First-principles data

Compound	Space group	Functional	Result
TaNbMo	I4mm	r2SCAN meta-GGA	bare Drude plasma energy 6.93 eV; lowest principal unscreened plasma frequency 5.63 eV; lowest bulk plasmon energy 10.53 eV; −ε′/ε″ (633 nm) 0.05; percentage of solar radiation absorbed by an opaque slab 34 %; T_vis of a 10 nm film 19 %
CsRhIrSb2	I-4m2	r2SCAN+rVV10	bare Drude plasma energy 3.10 eV; lowest principal unscreened plasma frequency 1.70 eV; lowest bulk plasmon energy 14.48 eV; percentage of solar radiation absorbed by an opaque slab 60 %; T_vis of a 10 nm film 30 %; spectral extent of optical hyperbolicity 0.00 eV
Nd3Ag4Sn4	Immm	r2SCAN meta-GGA	bare Drude plasma energy 2.89 eV; lowest principal unscreened plasma frequency 2.14 eV; lowest bulk plasmon energy 12.48 eV; percentage of solar radiation absorbed by an opaque slab 50 %; T_vis of a 10 nm film 24 %; spectral extent of optical hyperbolicity 0.00 eV
YMg2Rh4Sn	R-3m	r2SCAN meta-GGA	bare Drude plasma energy 3.71 eV; lowest principal unscreened plasma frequency 3.57 eV; lowest bulk plasmon energy 14.61 eV; −ε′/ε″ (633 nm) 0.04; percentage of solar radiation absorbed by an opaque slab 43 %; T_vis of a 10 nm film 27 %
Hf4C3S	P63/mmc	r2SCAN meta-GGA	bare Drude plasma energy 2.73 eV; lowest principal unscreened plasma frequency 2.53 eV; lowest bulk plasmon energy 21.50 eV; −ε′/ε″ (633 nm) 0.32; percentage of solar radiation absorbed by an opaque slab 48 %; T_vis of a 10 nm film 46 %
LaIr6Sn4	P-6m2	r2SCAN meta-GGA	bare Drude plasma energy 2.76 eV; lowest principal unscreened plasma frequency 2.51 eV; lowest bulk plasmon energy 17.66 eV; percentage of solar radiation absorbed by an opaque slab 47 %; T_vis of a 10 nm film 23 %; spectral extent of optical hyperbolicity 0.00 eV
CaBe2Ge2-type LaNi2As2	-	r2SCAN meta-GGA	bare Drude plasma energy 3.69 eV; lowest principal unscreened plasma frequency 2.82 eV; lowest bulk plasmon energy 16.15 eV; percentage of solar radiation absorbed by an opaque slab 47 %; T_vis of a 10 nm film 30 %; spectral extent of optical hyperbolicity 0.00 eV
MgTaPd14	P4/mmm	r2SCAN meta-GGA	bare Drude plasma energy 4.12 eV; lowest principal unscreened plasma frequency 3.80 eV; −ε′/ε″ (633 nm) 0.35; percentage of solar radiation absorbed by an opaque slab 33 %; T_vis of a 10 nm film 18 %; spectral extent of optical hyperbolicity 0.00 eV
BaMgAg4Zn2	R-3m	r2SCAN meta-GGA	bare Drude plasma energy 5.47 eV; lowest principal unscreened plasma frequency 3.77 eV; lowest bulk plasmon energy 7.79 eV; −ε′/ε″ (633 nm) 1.9; percentage of solar radiation absorbed by an opaque slab 22 %; T_vis of a 10 nm film 40 %
SrYMg4	F-43m	r2SCAN meta-GGA	bare Drude plasma energy 3.56 eV; lowest bulk plasmon energy 10.32 eV; −ε′/ε″ (633 nm) 1.4; percentage of solar radiation absorbed by an opaque slab 31 %; T_vis of a 10 nm film 52 %; average interband dielectric loss factor ε″ over the 800–2500 nm band 49
La2ZnIn3	Fmmm	r2SCAN meta-GGA	bare Drude plasma energy 3.13 eV; lowest principal unscreened plasma frequency 3.05 eV; lowest bulk plasmon energy 11.88 eV; −ε′/ε″ (633 nm) 0.20; percentage of solar radiation absorbed by an opaque slab 46 %; T_vis of a 10 nm film 30 %
Sc2AsS	P63/mmc	r2SCAN meta-GGA	bare Drude plasma energy 3.76 eV; lowest principal unscreened plasma frequency 2.72 eV; lowest bulk plasmon energy 18.14 eV; percentage of solar radiation absorbed by an opaque slab 61 %; T_vis of a 10 nm film 53 %; spectral extent of optical hyperbolicity 0.20 eV
HoCo2Ge2	I4/mmm	r2SCAN meta-GGA	bare Drude plasma energy 3.59 eV; lowest bulk plasmon energy 18.08 eV; percentage of solar radiation absorbed by an opaque slab 48 %; T_vis of a 10 nm film 35 %; average interband dielectric loss factor ε″ over the 800–2500 nm band 25
Ba2IrAgN	P4/mmm	r2SCAN+rVV10	bare Drude plasma energy 4.29 eV; lowest principal unscreened plasma frequency 3.30 eV; lowest bulk plasmon energy 10.67 eV; interband absorption onset energy 0.75 eV; −ε′/ε″ (633 nm) 0.24; percentage of solar radiation absorbed by an opaque slab 52 %
Hf3Pd2Ga4	C2/m	r2SCAN meta-GGA	bare Drude plasma energy 3.34 eV; lowest principal unscreened plasma frequency 2.80 eV; lowest bulk plasmon energy 15.97 eV; percentage of solar radiation absorbed by an opaque slab 45 %; T_vis of a 10 nm film 27 %; spectral extent of optical hyperbolicity 0.00 eV
RhCuGa2	Cmme	r2SCAN meta-GGA	bare Drude plasma energy 2.28 eV; lowest principal unscreened plasma frequency 2.11 eV; lowest bulk plasmon energy 16.27 eV; interband absorption onset energy 0.34 eV; percentage of solar radiation absorbed by an opaque slab 45 %; T_vis of a 10 nm film 18 %
LuNbOs2	P4/mmm	r2SCAN meta-GGA	bare Drude plasma energy 4.03 eV; lowest principal unscreened plasma frequency 3.74 eV; lowest bulk plasmon energy 14.55 eV; percentage of solar radiation absorbed by an opaque slab 46 %; T_vis of a 10 nm film 13 %; spectral extent of optical hyperbolicity 0.00 eV
YCu2Ge	Cmcm	r2SCAN meta-GGA	bare Drude plasma energy 4.17 eV; lowest principal unscreened plasma frequency 3.38 eV; lowest bulk plasmon energy 15.12 eV; percentage of solar radiation absorbed by an opaque slab 47 %; T_vis of a 10 nm film 23 %; spectral extent of optical hyperbolicity 0.00 eV
Sr2Ag17	R-3m	r2SCAN meta-GGA	bare Drude plasma energy 5.05 eV; lowest principal unscreened plasma frequency 4.79 eV; lowest bulk plasmon energy 3.48 eV; extent of the optically clear region above the plasmon energy 0.00 eV; −ε′/ε″ (633 nm) 3.5; percentage of solar radiation absorbed by an opaque slab 15 %
Pt2ZnAl2	P4/mbm	r2SCAN meta-GGA	bare Drude plasma energy 5.71 eV; lowest principal unscreened plasma frequency 5.02 eV; lowest bulk plasmon energy 17.76 eV; −ε′/ε″ (633 nm) 0.30; percentage of solar radiation absorbed by an opaque slab 36 %; T_vis of a 10 nm film 21 %
TiVCAs	P-3m1	r2SCAN meta-GGA	bare Drude plasma energy 2.80 eV; lowest bulk plasmon energy 21.47 eV; −ε′/ε″ (633 nm) 0.00; percentage of solar radiation absorbed by an opaque slab 44 %; T_vis of a 10 nm film 29 %; spectral extent of optical hyperbolicity 0.00 eV
Y6AgGa5	Cmmm	r2SCAN meta-GGA	bare Drude plasma energy 2.88 eV; lowest principal unscreened plasma frequency 2.76 eV; lowest bulk plasmon energy 13.29 eV; −ε′/ε″ (633 nm) 0.06; percentage of solar radiation absorbed by an opaque slab 42 %; T_vis of a 10 nm film 19 %
DyPd2Ge2	I4/mmm	r2SCAN meta-GGA	bare Drude plasma energy 5.52 eV; lowest principal unscreened plasma frequency 4.65 eV; lowest bulk plasmon energy 14.95 eV; −ε′/ε″ (633 nm) 0.42; percentage of solar radiation absorbed by an opaque slab 41 %; T_vis of a 10 nm film 45 %
ZrPd5P	P4/mmm	r2SCAN meta-GGA	bare Drude plasma energy 2.81 eV; percentage of solar radiation absorbed by an opaque slab 44 %; T_vis of a 10 nm film 15 %; spectral extent of optical hyperbolicity 0.00 eV; average interband dielectric loss factor ε″ over the 800–2500 nm band 27
LaIrPN	P4/nmm	r2SCAN meta-GGA	bare Drude plasma energy 2.05 eV; lowest principal unscreened plasma frequency 1.66 eV; lowest bulk plasmon energy 16.63 eV; percentage of solar radiation absorbed by an opaque slab 64 %; T_vis of a 10 nm film 41 %; spectral extent of optical hyperbolicity 0.00 eV
BaPtBi3	Pmn21	r2SCAN+rVV10	bare Drude plasma energy 3.43 eV; lowest principal unscreened plasma frequency 3.17 eV; lowest bulk plasmon energy 10.48 eV; percentage of solar radiation absorbed by an opaque slab 43 %; T_vis of a 10 nm film 26 %; spectral extent of optical hyperbolicity 0.00 eV
Ti4Fe3Co	Pmmm	r2SCAN meta-GGA	bare Drude plasma energy 4.21 eV; lowest principal unscreened plasma frequency 3.97 eV; lowest bulk plasmon energy 15.91 eV; percentage of solar radiation absorbed by an opaque slab 45 %; T_vis of a 10 nm film 18 %; spectral extent of optical hyperbolicity 0.00 eV
Cu2AuIn4	R-3m	r2SCAN meta-GGA	bare Drude plasma energy 7.66 eV; lowest principal unscreened plasma frequency 6.93 eV; lowest bulk plasmon energy 11.05 eV; −ε′/ε″ (633 nm) 1.0; percentage of solar radiation absorbed by an opaque slab 19 %; T_vis of a 10 nm film 17 %
HfTi2Ni	P4/mmm	r2SCAN meta-GGA	bare Drude plasma energy 3.62 eV; lowest principal unscreened plasma frequency 3.18 eV; lowest bulk plasmon energy 16.58 eV; −ε′/ε″ (633 nm) 0.37; percentage of solar radiation absorbed by an opaque slab 38 %; T_vis of a 10 nm film 26 %
CoGa4Al	I4/mcm	r2SCAN meta-GGA	bare Drude plasma energy 2.94 eV; lowest principal unscreened plasma frequency 2.75 eV; lowest bulk plasmon energy 15.63 eV; percentage of solar radiation absorbed by an opaque slab 40 %; T_vis of a 10 nm film 10 %; spectral extent of optical hyperbolicity 0.00 eV
HoIn3	Pm-3m	r2SCAN meta-GGA	bare Drude plasma energy 6.52 eV; lowest bulk plasmon energy 12.32 eV; −ε′/ε″ (633 nm) 0.47; percentage of solar radiation absorbed by an opaque slab 29 %; T_vis of a 10 nm film 16 %; average interband dielectric loss factor ε″ over the 800–2500 nm band 35
ThCr2Si2-type YIr2Si2	-	r2SCAN meta-GGA	bare Drude plasma energy 4.47 eV; lowest principal unscreened plasma frequency 3.85 eV; lowest bulk plasmon energy 18.20 eV; percentage of solar radiation absorbed by an opaque slab 48 %; T_vis of a 10 nm film 32 %; spectral extent of optical hyperbolicity 0.00 eV